Calculated properties

2H-niobium diselenide (P6₃/mmc, No. 194) / v2-sregTM / electronic density of states near the Fermi level (within about 0.4 eV): 0.729 states/eV per atom
Cd₃Mg₂Se₂Te₃ (Imm2, No. 44), neutral vacancy on the Cd sublattice (site 1 of 3), 30-atom cell / AM05 (remark: doubtful: the moment doesn't fit the electron count, so bands are partly filled on this k-mesh) / total spin magnetic moment of the cell: 0.630 μB / highest spin moment of any atom: 0.158 μB
ordered Sr₀.₅Ca₀.₅Si₂(112̄0) (P3̄m1, No. 164), 7.8 Å film / HSE06 hybrid DFT / theoretical band gap E_g: 0.00 eV
In₃PSb₂(010) (Cm, No. 8), 13.4 Å film / r2SCAN meta-GGA / electron affinity (EA): 4.00 eV